{"formula": "reaction Ru(EtCp)(dmpd)* → Ru(CH3C(CH)CHC(CH2)CH3)(EtCp)* + H* on Ru(0001)", "case": "dmpd: 2,4-dimethylpentadienyl", "xc": "rev-vdW-DF2", "remark": "this method puts whole depositions too far uphill; an adsorbed state has a lower form, perhaps behind a barrier", "reaction energy (each species adsorbed separately) [eV]": -2.95}
{"formula": "monoclinic HfO₂", "sg": "P2₁/c, monoclinic", "case": "Y_{Hf} center, charge +1, spin 1, about C1 symmetry, nucleus: Hf with 7 O at 2.04 to 2.18 Å, 3.82 Å from the atom with the most spin", "xc": "r²SCAN on HSE06 geometries", "remark": "a lower, rearranged state exists", "net spin on the atom (in its Voronoi cell) [electrons]": -0.022}
{"formula": "amorphous Al2O3 with 7.2 OH per nm²", "case": "reaction CH3O3S* + H2 → MeSO3H + H* at a full inhibitor layer of methanesulfonic acid (bound by MeSO3H + OH* → CH3SO3* + H2O; 3.6 per nm²), 1.11 nm² cell, gas at 10 Pa", "xc": "transition-state theory on rev-vdW-DF2//r²SCAN+rVV10", "remark": "r2SCAN+rVV10 missed its lab check on layers' densities and losses; a lower path may exist; one patch of a glass that a learned potential made; the reference surface relaxed to a lower form; the slab has a lower form", "Arrhenius activation energy of the reaction from the adsorbed state (250 °C) [eV]": 2.06, "log10 of the rate constant of the reaction from the adsorbed state in s⁻¹ (250 °C)": -9.3, "log10 of the reverse rate constant in s⁻¹ (250 °C)": 8.2, "log10 of the reaction probability per collision (250 °C)": -22.5}
{"formula": "alpha-quartz O₂Si", "case": "Oᵢ center, net spin 1 μB at charge +1 and 0 μB at charge 0, in a metastable form at charge +1", "xc": "HISS + one-dimensional multiphonon theory with HSE06 coupling", "remark": "such values missed their lab check badly, and real capture can be far faster", "direct multiphonon capture cross-section at 300 K (hole capture at charge 0) [cm²]": 7.4e-16}